DFT results

| formula | case | method | remark | result |
|---|---|---|---|---|
| otherwise clean silicon (001) surface with (2×1) terraces separated by rebonded SB steps | reaction BH2* → BH* + H* (decomposition of an adsorbed fragment; the group's H moves to a surface Si atom that is three or more bonds from its site, and its B atom bonds to a surface Si atom that is two bonds from its site) at two neighbouring rebonded atoms at a step's foot (Si-BH2 and Si-H), 4.73 nm² simulation cell | r2SCAN+rVV10 | this method missed its lab check on barriers; a bare dimer is flat rather than buckled in some state; a spin crossing wasn't calculated; its electronic state is in doubt; the steps were kept buckled, though a level form with spins is lower in some methods; the surface rearranged as it relaxed | Ea 1.74 eV; reverse activation energy 2.61 eV |
| amorphous SiO2 with 4.1 OH per nm² | reaction O-SiH(NMe2)2* + H2O → O-SiH(NMe2)(OH)* + HNMe2 (co-reactant's ligand exchange; following O-H* + SiH(NMe2)3 → O-SiH(NMe2)2* + HNMe2; the grafted Si is bonded to one O of the surface), 1.45 nm² cell | RPBE//r2SCAN+rVV10 | r2SCAN+rVV10 missed its lab check on barriers; a higher saddle may lie on the way; one patch of a glass that a learned potential made | activation barrier, largest rise from a minimum to a saddle 0.45 eV; TS energy vs. separated reactants 0.35 eV |